First-principles data

Compound; Space group; Theory; Bulk modulus [GPa]
HfTiNbTc; No. 216; DFT (PBEsol); 171